| crystal | space group | system | theory | remark | result |
|---|---|---|---|---|---|
| WMo6 | C2/m | (001) surface, 10.4 Å film | PBE | - | vacuum work function 3.82 eV |
| (11-20) AgInSn surface | P3m1, trigonal | slab thickness = 8.4 Å | LDA | doubtful | DOS near EF (about ±0.2 eV) 0.477 states/eV per atom |
| In2GaAs3 | P3m1, trigonal | neutral interstitial H atom (H(i)), 24-atom supercell, referenced to the pure elements | PET-MAD-S 1.6+D3(BJ) (machine-learned potential) | - | ΔEf 0.91 eV |
| ordered GaAs0.5Sb0.5 | Pmc21, orthorhombic | - | PBE | - | G_VRH 32.47 GPa; E_VRH 80.46 GPa; Poisson's ratio νH in the Hill approximation 0.239; theoretical Vickers hardness (Hv, empirical model) 4.903 GPa; polycrystalline longitudinal elastic wave velocity vl 4.261 km/s; S-wave velocity of the polycrystalline material 2.495 km/s |
| CoSn2 | I4/mcm | (101) surface, 10.2 Å film | r2SCAN+rVV10 | - | DOS near EF (about ±0.2 eV) 0.672 states/eV per atom |
| luzonite-type In0.25Ga0.75N | - | - | SevenNet-l3i5+D3(BJ) (machine-learned potential) | - | G_VRH 76.44 GPa; E_VRH 198.6 GPa; ΔE_mix vs. F-43m InN and F-43m GaN 41.55 meV/atom; Poisson's ratio νH in the Hill approximation 0.299; theoretical Vickers hardness (Hv, empirical model) 11.54 GPa; polycrystalline longitudinal elastic wave velocity vl 6.505 km/s |
| ordered Ga0.75Al0.25As0.75Sb0.25 | P3m1, trigonal | - | PET-OMAD-S (machine-learned potential) | - | bulk elastic modulus 59 GPa |
| (110) CoRh surface | P4/mmm, tetragonal | slab thickness = 3.8 Å | PBE | doubtful | surface energy 2.33 J/m2 |
| (111) NbCd3 surface | Pm-3m, cubic | slab thickness = 4.9 Å | PBEsol | - | mean nearest-neighbour distance 2.801 Å; film thickness measured between the outermost atomic centers 2.965 Å; shortest interatomic distance d_min 2.801 Å |
| (010) IrCu2Al3 surface | Cmmm, orthorhombic | slab thickness = 18.8 Å | r2SCAN | - | vacuum work function 4.81 eV |
| HfPtS4 | P2/m, monoclinic | 2D form, 1-layer-thick film | PBE+D3(BJ) | - | EA 5.13 eV |
| (110) Zn3SO2 surface | Cmc21, orthorhombic | slab thickness = 5.1 Å | AM05 | - | theoretical minimum direct energy gap 2.288 eV |